Simulation summary

freestanding (001)-oriented film of θ-phase Al₂O₃ (C2/m, 3 cation layers thick), indexed on a 11.8 × 2.9 × 5.6 Å cell, bare by r2SCAN+rVV10 (remark: this method missed its lab check) -> relaxation of the metal-layer spacing d_1,2 compared with the bulk crystal (first layer on the side with the higher vacuum energy level) 0.2 %, relaxation of the metal-layer spacing d_2,3 compared with the bulk crystal (first layer on the side with the higher vacuum energy level) 0.9 %
the reaction Ru(acac)3(g) + 9 O2(g) → Ru(s) + 9 CO2(g) + 6 CO(g) + 21/2 H2(g), acac: acetylacetonate by optB88-vdW//rev-vdW-DF2 (remark: this method missed its lab check, putting depositions too far uphill) -> electronic energy change of the reaction, ΔE -26.71 eV, Gibbs free energy change at 200 °C for gaseous reactants and products each at 1 bar -38.71 eV, Gibbs free energy change at 300 °C for gaseous reactants and products each at 1 bar -40.75 eV, Gibbs free energy change at 400 °C for gaseous reactants and products each at 1 bar -42.81 eV
a-InGaZnO (In:Ga:Zn = 5:1:3), O atom (bonded to 1 In and 2 Zn; 3.34 Å from the defect) at an O vacancy holding one H (charge -1; as H on metal; the missing O was bonded to 1 Ga and 2 Zn; nearest metals In at 1.6 Å, In at 1.8 Å, Zn at 1.9 Å, Zn at 3.5 Å and In at 3.6 Å) by r2SCAN (remark: such values missed their lab check; a learned potential made the glass; it may ionize in a larger cell; metals trap two of the electrons, and in HSE06 such forms are almost never as stable as charge +1) -> ¹⁷O quadrupole coupling C_Q (eQV_zz/h) 2.68 MHz, asymmetry parameter η of the electric field gradient tensor 0.59
a free-standing (001) film of 6 cation layers cut from polar orthorhombic (Pca21) Hf0.5Zr0.5O2, polar axis c, Hf and Zr in alternate planes, 1×2 cell, with 2 × (OH⁻ added on the positive face and H⁺ added on the negative face), doped with 2 N for O and 1 O vacancy per 53 Å² cell, dopants in the outermost cation layer at the polarization's positive face by LDA on r2SCAN+rVV10 geometries (remark: not checked against measurements; includes a lasting rearrangement of the host) -> dissolution energy of N from NH₃ with formation of H₂O 2.311 eV per N
sulfur–iron neutral-atom pair in isolation, lowest electronic state found, relative to the separate atoms by scalar-relativistic MP2 (remark: not checked against measurements; far from CCSD(T), as second order isn't enough) -> two-body interaction energy at 1.2 Å separation 19.31 eV, two-body interaction energy at 1.3 Å separation 10.86 eV
amorphous phase of InGaZnO₄ (270 K/ps quench), O atom (bonded to 2 In and 2 Zn; 3.71 Å from the defect) at interstitial H (charge -1; as a hydroxyl; nearest metals Ga at 2.4 Å, In at 2.5 Å, Zn at 2.6 Å, In at 2.7 Å and Zn at 2.7 Å) by LAK on r2SCAN geometries (remark: such values missed their lab check; a learned potential made the glass; it may ionize in a larger cell; metals trap two of the electrons, and in HSE06 such forms are almost never as stable as charge +1; includes a lasting rearrangement of the glass) -> ¹⁷O quadrupole coupling C_Q (eQV_zz/h) -2.79 MHz
5-atom Cu cluster on β-Si3N4(0001) with 6.0 Si-H and 6.0 NH per nm², lowest form found, unreacted with the surface by rev-vdW-DF2 (remark: the same calculation in r2SCAN+rVV10 missed its lab check; rests on an intact structure that is metastable against reacting with the surface; a cluster changed between flat and heaped in this method; the flat form may be barely stable, or a saddle; the flat form isn't level) -> energy gain per atom on clustering of isolated adatoms (positive if clustering is favourable) 1.38 eV, energy cost of splitting off one atom as an isolated adatom 1.69 eV, per-atom energy with the bulk metal as zero 1.63 eV, E_b/n relative to isolated gas-phase atoms (positive = bound) 1.97 eV, binding energy relative to separate adsorbed clusters of 3 and 2 atoms (positive if bound) 1.27 eV
the reaction SiHN(CH3)2* → SiN(CH3)2* + H* on Si-terminated tetragonal MoSi2(112) by rev-vdW-DF2 (remark: this method missed its lab check; the surface itself rearranges; a lower path, on which other bonds change too, may exist; the barrier may be too low, as DFT didn't follow the whole path) -> forward barrier E_a,fwd, referenced to the adsorbed reactant 0.92 eV
a 4-atom Ag cluster on Pt(111), lowest heaped or upright form by r2SCAN+rVV10 (remark: the program warned about an electronic state) -> minimum Ag–Ag distance within the cluster 2.71 Å, shortest adsorbate–Pt(surface) distance 2.71 Å, sum of the Bader charges of the cluster atoms 0.68 e, sum of the Hirshfeld spin moments of the cluster atoms 0.0 Bohr magnetons, adhesion energy of the cluster to the support, without cluster relaxation energy (positive = attractive) 7.75 eV
clean TiN(100), bis(tert-butylimido)bis(dimethylamido)molybdenum adsorbed on a full inhibitor layer of trimethoxy(propyl)silane (bound by Si(nPr)(OMe)3 → SiC5H13O2* + CH3O*; 1.7 per nm²), less one molecule per cell,, 1.78 nm² cell, gas at 10 Pa by transition-state theory on optB88-vdW//r2SCAN+rVV10 (remark: not checked against measurements; with estimated vibrations) -> log10 θ_mol,eq (fractional, non-reactive) at 250 °C -11.3
Ge(100)-(2×1), with one Cl on each dimer atom, recoil ejection of GeCl from the surface, kick along the outward normal to the group GeCl as a whole, which has 3 Ge-Ge bonds to the surface and whose Ge lies 2.03 Å below the highest atom, 1.28 nm² cell at 0 K, one trajectory after a recoil of 6.496 eV by r2SCAN molecular dynamics -> z(168.67 fs) − z(0) for GeCl 3.50 Å, z(213.33 fs) − z(0) for GeCl 4.03 Å
NbAl3 in I4/mmm, (211) surface, outer planes as cut: Al/Al/Al/Nb at depths of 0.0/0.4/0.8/1.3 Å, axes: 3.8 × 3.8 × 8.6 Å by r2SCAN+rVV10//rev-vdW-DF2 (remark: not checked against measurements) -> surface formation energy (at mid-range chemical potentials) 2.1 J m-2
pristine Mo(110), reaction MoOF4 → MoF4* + O*, 1.12 nm² cell, gas at 10 Pa by transition-state theory on optB88-vdW//r2SCAN+rVV10 (remark: r2SCAN+rVV10 missed its lab check on sticking probabilities; a higher saddle may lie on the way; a lower path may exist; a structure isn't fully relaxed; with estimated vibrations) -> base-10 logarithm of the per-site net rate in s⁻¹ at 150 °C, assuming no competing reactions 4.3, base-10 logarithm of the per-site net rate in s⁻¹ at 250 °C, assuming no competing reactions 4.2, base-10 logarithm of the per-site net rate in s⁻¹ at 350 °C, assuming no competing reactions 4.2, base-10 logarithm of the per-site net rate in s⁻¹ at 450 °C, assuming no competing reactions 4.2
hcp Hf in P63/mmc, r2SCAN structure by PBEsol -> Fermi velocity averaged over the Fermi surface 4.84 ×10⁵ m/s
2H-AlN, Ge_{N}, charge +2, spin 3/2, about C3v symmetry, nucleus: Al with 3 N at 1.84 Å and 1 Ge at 2.40 Å, 2.4 Å from the atom with the most spin, mean of 3 alike by HSE06 (remark: the isotropic part lacks core polarization) -> isotropic ²⁷Al HFCC 14.2 MHz, axial hyperfine coupling constant b of ²⁷Al with A∥ = a + 2b 6.74 MHz
Si₀.₅Ge₀.₅(100)-(2×1):Cl (1 Cl per dimer atom), reaction Cl* + Si2H6 → H* + SiH2(SiH3)Cl, 1.22 nm² cell by ωB97M-V//r2SCAN+rVV10 (remark: r2SCAN+rVV10 missed its lab check on barriers; a lower path may exist; one random arrangement of the alloy) -> apparent barrier (transition state vs. separated reactants) 1.23 eV
polar orthorhombic (Pca21) Hf0.5Zr0.5O2 with Ce on 6.25% of the cation sites, (111) film at 0% biaxial strain, one quasi-random Hf15Zr15Ce2O64 cell by r2SCAN+rVV10 (remark: not checked against measurements) -> ε_r^S (static, mean) 24.2, static relative permittivity ε_r along the film normal at constant strain 24.3, average high-frequency dielectric constant ε_∞ 5.03, static dielectric constant along the long a axis at fixed strain 21.0, ε_b at fixed strain (static) 25.9, polar-axis (c) static dielectric constant, strain-clamped 25.5
IrF₅* + AlH₃F* → IrHF₅* + AlH₂F* on IrAl(110) (Al/Ir termination) by rev-vdW-DF2 (remark: this method missed its lab check; only an estimate, as no saddle converged) -> reaction barrier referenced to the separately adsorbed reactants 1.09 eV
Ag in Fm-3m, jump of one solute Cr atom into a neighboring Ag vacancy, 2.9 Å jump with fractional vector 0, 0.5, 0.5 by r2SCAN + a wind-force scattering model (remark: this method missed its lab check) -> electron-wind coefficient K = Z*_wind ρ for current along the jump (negative for a push along the electron flow) -102 uOhm cm
gaseous Hf(MeCp)Et3 by PBE0-D3(BJ) -> closest Hf-C separation between the central atom and its ligands 2.223 Å, longest hafnium-carbon distance from centre to ligand 2.511 Å, q(Hf) of the central atom, IAO 1.43 e, q_Bader(Hf), central atom 2.24 e
germanium–gold neutral-atom pair in isolation, lowest electronic state found, head-on collision, by centre-of-mass energy by scalar-relativistic MP2 (remark: not checked against measurements) -> distance of closest approach at 1 eV 1.800 Å, distance of closest approach at 3 eV 1.729 Å, distance of closest approach at 10 eV 1.585 Å, distance of closest approach at 30 eV 1.394 Å, distance of closest approach at 100 eV 1.151 Å, distance of closest approach at 300 eV 0.919 Å
single Cu adatom on Sn-substituted W(110) (Sn in 1/4 of the top layer) by r2SCAN+rVV10 (remark: the added element's arrangement is assumed) -> shortest adatom–W bond length at the saddle point of the hop with the lowest activation energy 2.39 Å, h_TS of the easiest hop (zero at the clean surface's outermost atom) 1.68 Å, q_Bader(TS), lowest-barrier hop -0.11 e, magnitude of the adatom's Hirshfeld spin moment at the transition state of the lowest-barrier hop 0.00 Bohr magnetons
the gas-phase protolysis Al(CH3)2Cl + N2H4 → Al(NH2NH)(CH3)2 + HCl by PW6B95-D3(BJ)//ωB97X-D3(BJ) -> 298 K reaction enthalpy 72.0 kJ/mol
PuNi3-type YIr₃, r2SCAN structure by r2SCAN with spin–orbit coupling + Boltzmann transport with a constant mean free path (remark: the same calculation in r2SCAN missed its lab check) -> apparent carrier conc. n_Hall at 295 K (from magnitude of avg. R_H) 3.49 ×10²² cm⁻³, μ_H/λ at 295 K (mean free path λ in nm) 0.841 cm2/V·s